Compound  Space group  System  Functional  Nearest-neighbour Ru–Ga distance, charge state +2 [angstrom]  Nearest-neighbour Ru–Ga distance, charge state +1 [angstrom]  Nearest-neighbour Ru–Ga distance, charge state 0 [angstrom]
Ga7AlAs8  F-43m  interstitial Ru, an ordered alloy  r²SCAN  2.56  2.55  2.53